formula  space group  case  method  remark  result
Cr2Ir  Fd-3m  point defect Sb_Cr, 1 of 16 replaced  DFT (PBEsol)  -  substitution energy 2.40 eV
Cd7ZnSe5Te3  P3m1  neutral Te vacancy (site 3 of 3), 48-atom cell, from the pure elements  DFT (PBEsol)  -  formation energy 2.09 eV
La5GaSe4  I4/m  (100) surface, 19.2 Å film  DFT (r2SCAN)  -  calculated band gap 0.00 eV
MgLaCu2Si2  C2/m  Pt substituting for Cu, 1 in 8  hybrid DFT (HSE06)  -  density of states within about 0.4 eV of the Fermi level 0.299 states/eV per atom
Zr3AuC  Cmcm  point defect v_Zr⁰ (15-fold site), 30-atom supercell  DFT (r2SCAN)  doubtful: a label or description may not fit the structure that was computed  mean outward shift of the defect site's first shell of neighbours 0.164 Å
Lu4Se3S  Pm-3m  -  r²SCAN+D4+SOC  -  density of states within about 0.4 eV of the Fermi level 0.413 states/eV per atom
HfCrP (10-10)  P-62m  11.4 Å thick layer  DFT (r2SCAN)  doubtful  work function 4.01 eV
AgCu  P4mm  point defect Au_Ag (site 2 of 5), 1 of 20 replaced  DFT (PBEsol)  -  substitution energy -0.28 eV
AuAg4In7  Amm2  neutral B interstitial, 24-atom cell  DFT (PBEsol)  -  density of states within about 0.4 eV of the Fermi level 0.346 states/eV per atom
SrAs (11-20)  P-6m2  14.4 Å thick layer  DFT (PBEsol)  -  work function 2.58 eV
Ag2SnSi3As6  P1  -  PET-MAD-S 1.6 (machine-learned potential)  -  bulk modulus 59 GPa
NbW2Mo  Fm-3m  -  DFT (r2SCAN)  -  lattice constant a 6.383 Å; density 14.21 g/cm³; mean distance to the nearest neighbour 2.764 Å; shortest distance between two atoms 2.764 Å